Simulation summary

MGGAC run on CsZnTlF4 in I4mm, uniaxial strain ∥ [001]: +3% finished: calculated energy gap = 4.46 eV